tetragonal MnPd4Ni4 (I4/mmm) was studied in PBEsol+DMFT, where its theoretical energy gap equals 0.00 eV.

Within optB86b-vdW, the tetragonal TaPdZn2(1 1 0) surface (P4/mmm) (8.1 Å thick layer) is found to have a theoretical energy gap of 0.00 eV.

Within HSE06, monoclinic ordered Si0.5Ge1.5C3 (Cm) is found to have a theoretical energy gap of 1.09 eV.

The (110) surface of BaCaZnAs2 (Cmc21) (16.7 Å film) was studied in r2SCAN, where its theoretical energy gap equals 1.11 eV.

tetragonal Cu2CoBr4 (I-42m) was studied in HISS, where its theoretical energy gap equals 3.63 eV.

Within HSE06, the (100) surface of LaGa3 (C2/m) (10.9 Å film) is found to have a theoretical energy gap of 0.00 eV.

Within HSE06, monoclinic CaPbSn2TeS3 (C2/m) is found to have a theoretical energy gap of 0.17 eV.

The (101) surface of Ti5In4Ga (P4/mmm) (11.6 Å film) was studied in r2SCAN, where its theoretical energy gap equals 0.00 eV.

monoclinic ZrV2Te6 (C2/m) was studied in r2SCAN, where its theoretical energy gap equals 0.00 eV.

Within HSE06@PBE, the monoclinic Ga6PAs5(0 1 0) surface (Cm) (11.9 Å thick layer) is found to have a theoretical energy gap of 1.55 eV.

Within r²SCAN0, SrCa3Se4 (Imma) is found to have a theoretical energy gap of 4.02 eV.

Within PBEsol+D3(BJ), BaSnO2 (Pmmn) is found to have a theoretical energy gap of 1.40 eV.

Within HSE06, the triclinic ordered In0.5Al0.5Se(0 1 0) surface (P-1) (5.0 Å thick layer) is found to have a theoretical energy gap of 2.16 eV.

Within PBEsol, the tetragonal MnSi2(0 0 1) surface (I4/mmm) (3.7 Å thick layer) is found to have a theoretical energy gap of 0.00 eV.

Within mBEEF, the tetragonal Mg2Pd(1 0 0) surface (I4/mcm) (9.5 Å thick layer) is found to have a theoretical energy gap of 0.00 eV.

Within HSE12, the rhombohedral Sc4Zn3Al(11-20) surface (R-3m) (7.0 Å thick layer) is found to have a theoretical energy gap of 0.00 eV.

Within PBEsol, orthorhombic ordered CdPtSi0.5Ge0.5 (Pmc21) is found to have a theoretical energy gap of 0.00 eV.

tetragonal Mg2ZnO3 (P4/nmm) was studied in HSE12s, where its theoretical energy gap equals 4.54 eV.

Within TASK, the rhombohedral ordered In0.6Al0.4Sb(11-20) surface (R3m) (9.0 Å thick layer) is found to have a theoretical energy gap of 1.49 eV.

the hexagonal IrCo(11-20) surface (P-6m2) (7.9 Å thick layer) was studied in PBEsol, where its theoretical energy gap equals 0.00 eV.

A (100) film of Hf2In5 (about 10 Å thick) was studied in rev-vdW-DF2, where its theoretical energy gap equals 0.00 eV.

Within HSE12s, tetragonal Ir4Rh4Ni (I4/mmm) is found to have a theoretical energy gap of 0.00 eV.

Pd3Se (I-4) was studied in HSE06, where its theoretical energy gap equals 0.00 eV.

Ba2N2F (C2/c) was studied in HSE06, where its theoretical energy gap equals 0.00 eV.